BaCaO4 [Cmme, No. 67] (2 + 2 superlattice) was studied in HSE06 hybrid DFT, where its density equals 4.581 g/cm³, its mean distance to the nearest neighbour equals 1.819 Å, its lattice constant a equals 5.114 Å, its lattice constant b equals 6.854 Å, its lattice constant c equals 9.984 Å and its mean distance from Ba to its 10 nearest neighbours equals 2.721 Å.
Within DFT (PBEsol), Zr2SnPt [Amm2, No. 38] (1 + 1 superlattice) is found to have a density of 10.02 g/cm³, a mean distance to the nearest neighbour of 2.766 Å, a lattice constant a of 4.159 Å, a lattice constant b of 3.714 Å, a lattice constant c of 10.65 Å and a mean distance from Sn to its 9 nearest neighbours of 2.900 Å.
Within DFT (PBEsol), TaNbRu2Co2Al2 [P-4m2] (2 + 2 superlattice) is found to have a density of 9.838 g/cm³, a mean distance to the nearest neighbour of 2.605 Å, a lattice constant a of 4.259 Å, a lattice constant c of 12.06 Å, a mean distance from Nb to its 8 nearest neighbours of 2.612 Å and a mean distance from Ta to its 8 nearest neighbours of 2.606 Å.
Within r2SCAN meta-GGA, Hf3Zr3PtPd [R-3, No. 148] (2 + 2 superlattice) is found to have a density of 11.53 g/cm³, a mean distance to the nearest neighbour of 2.749 Å, a lattice constant a of 7.684 Å, a lattice constant c of 18.77 Å, a mean distance from Zr to its 14 nearest neighbours of 3.172 Å and a mean distance from Hf to its 14 nearest neighbours of 3.139 Å.
Pt6SnPb [Fm-3m, No. 225] (1 + 1 superlattice) was studied in r2SCAN meta-GGA, where its density equals 18.51 g/cm³, its mean distance to the nearest neighbour equals 2.874 Å, its lattice constant a equals 8.128 Å, its mean distance from Sn to its 12 nearest neighbours equals 2.874 Å and its mean distance from Pb to its 12 nearest neighbours equals 2.874 Å.
Within r2SCAN meta-GGA, LaNiSnGe [Cmcm, No. 63] is found to have a density of 7.496 g/cm³, a mean distance to the nearest neighbour of 2.642 Å, a lattice constant a of 4.403 Å, a lattice constant b of 17.67 Å, a lattice constant c of 4.429 Å and a mean distance from Ge to its 4 nearest neighbours of 2.433 Å.
Within r2SCAN meta-GGA, Rh2PtTi4 [R-3m] is found to have a density of 8.707 g/cm³, a mean distance to the nearest neighbour of 2.567 Å, a lattice constant a of 4.364 Å, a lattice constant c of 20.55 Å and a mean distance from Ti to its 11 nearest neighbours of 2.827 Å.
Within HSE06 hybrid DFT, BaSrOTe [P4/nmm, No. 129] (1 + 1 superlattice) is found to have a density of 5.155 g/cm³, a mean distance to the nearest neighbour of 2.746 Å, a lattice constant a of 4.893 Å, a lattice constant c of 9.916 Å, a mean distance from Ba to its nearest neighbour of 2.476 Å and a mean distance from Sr to its nearest neighbour of 2.561 Å.
Ru2BC [P-6m2] (2 + 2 superlattice) was studied in r2SCAN meta-GGA, where its density equals 9.393 g/cm³, its mean distance to the nearest neighbour equals 2.143 Å, its lattice constant a equals 2.893 Å, its lattice constant c equals 10.97 Å, its mean distance from B to its 6 nearest neighbours equals 2.182 Å and its mean distance from C to its 6 nearest neighbours equals 2.141 Å.
magnesium thioaluminate (MgAl2S4) [I-4, No. 82] was studied in HSE06 hybrid DFT, where its density equals 2.213 g/cm³, its mean distance to the nearest neighbour equals 2.283 Å, its lattice constant a equals 5.527 Å, its lattice constant c equals 10.15 Å and its mean distance from S to its 3 nearest neighbours equals 2.324 Å.
K2AlInSb2 [Cm, No. 8] (1 + 1 superlattice) was studied in HSE06 hybrid DFT, where its density equals 3.689 g/cm³, its mean distance to the nearest neighbour equals 2.980 Å, its lattice constant a equals 11.39 Å, its lattice constant b equals 4.535 Å, its lattice constant c equals 8.200 Å and its β of the conventional cell equals 99.72 °.
La2CoNi [P-6m2] (2 + 2 superlattice) was studied in DFT (PBEsol), where its density equals 7.608 g/cm³, its mean distance to the nearest neighbour equals 2.640 Å, its lattice constant a equals 4.522 Å, its lattice constant c equals 9.745 Å, its mean distance from Co to its 2 nearest neighbours equals 2.415 Å and its mean distance from Ni to its 2 nearest neighbours equals 2.458 Å.
SrAg2Al [Cmcm] was studied in r2SCAN meta-GGA, where its density equals 5.769 g/cm³, its mean distance to the nearest neighbour equals 2.794 Å, its lattice constant a equals 4.351 Å, its lattice constant b equals 11.66 Å, its lattice constant c equals 7.496 Å and its mean distance from Sr to its 19 nearest neighbours equals 3.719 Å.
Within r2SCAN meta-GGA, BaSrRuNbO6 [F-43m] (1 + 1 superlattice) is found to have a density of 6.584 g/cm³, a mean distance to the nearest neighbour of 2.163 Å, a lattice constant a of 8.039 Å, a mean distance from Sr to its 12 nearest neighbours of 2.842 Å and a mean distance from Ba to its 12 nearest neighbours of 2.842 Å.
Within DFT (PBEsol), TiPd2 [I4/mmm, No. 139] is found to have a density of 9.663 g/cm³, a mean distance to the nearest neighbour of 2.655 Å, a lattice constant a of 3.229 Å, a lattice constant c of 8.594 Å and a mean distance from Pd to its 10 nearest neighbours of 2.739 Å. As measured, it has a = 3.24, c = 8.48 Å (MoSi2 type).
Within r2SCAN meta-GGA, Pd4GeSi [P4/mmm, No. 123] is found to have a density of 9.148 g/cm³, a mean distance to the nearest neighbour of 2.473 Å, a lattice constant a of 3.973 Å, a lattice constant c of 6.055 Å and a mean distance from Pd to its 9 nearest neighbours of 2.682 Å.